1. m-HfO2, Co substitutional on Hf, total spin moment of 3 μB in the +2 charge state and 2 μB in the +1 charge state, with a metastable structure in the +2 charge state: HSE06 hybrid DFT (remark: the same atoms are lower as another defect; the spin is unsure; such energies were too low in their lab check) classical (Franck-Condon) emission energy for radiative electron capture at charge +2 4.33 eV